First-principles data

Within HSE06 hybrid DFT, F6 In3 Sc1 in Fmmm is found to have a theoretical min. direct gap of 2.15 eV and a theoretical band gap with SOC of 2.02 eV.

MgGaIO6 in P-31c was studied in r2SCAN meta-GGA, where its mh* (ab plane) equals 18 m₀ and its hole eff. mass (c direction) equals 3.6 m₀.

Within r2SCAN meta-GGA, Y2Ru in I4/mcm is found to have an optical absorption per unit volume of a small spherical particle in water between 400 and 700 nm of 14 μm²/μm³ and an optical absorption per unit volume of a small spherical particle in water between 700 and 1350 nm of 5.8 μm²/μm³.

Al23 Gd4 Ni6 in C2/m was studied in r2SCAN meta-GGA, where its dNN(Ni–Al) equals 2.32 Å, its shortest Al–Al distance equals 2.59 Å and its dNN(Gd–Al) equals 3.04 Å.

Cr1 O12 Ti6 in P-1 was studied in r2SCAN+U, where its electron m* at 12° relative to [1−10] equals 6.8 m₀, its electron effective mass at 6° from the normal to the ab plane equals 14 m₀ and its electron m* at 11° relative to [110] equals 20 m₀.

LaInGe in P3m1 was studied in r2SCAN meta-GGA, where its unsigned quadrupole coupling constant (QCC) of In equals 135 MHz, its highest pure quadrupole resonance frequency of indium equals 22.5 MHz, its Vzz(Ge) equals 0.99 ×10²¹ V/m², its Ge-site field-gradient asymmetry parameter equals 0.00, its unsigned quadrupole coupling constant (QCC) of Ge equals 4.68 MHz and its highest pure quadrupole resonance frequency of germanium equals 0.781 MHz.

Al5 Mn6 V1 in Immm was studied in r2SCAN meta-GGA, where its volume dependence of the magnetic moment, ∂ln m/∂ln V equals 1.05 and its hydrostatic bulk modulus equals 90.4 GPa.

Within r2SCAN meta-GGA, Ag1 Hf1 Zn1 in P-6m2 is found to have a mean atomic volume of 17 Å³ per atom.

Within r2SCAN+U, yttrium manganite in P2_1/m is found to have a theoretical direct-gap volume deformation potential aV of -1.56 eV, a volume dependence of the magnetic moment, ∂ln m/∂ln V of 0.12 and a hydrostatic bulk modulus of 110 GPa.

Within r2SCAN+U, orthorhombic perovskite SrUO3 is found to have a compression modulus of 124 GPa.

Within r2SCAN+rVV10, Ag2 Ba1 Hf1 Se4 in I222 is found to have a compression modulus of 37 GPa.

Cu8 Hf3 in Pnma was studied in r2SCAN meta-GGA, where its ⟨V_Bader⟩(Hf) equals 14.1 Å^3 and its ⟨V_Bader⟩(Cu) equals 14.0 Å^3.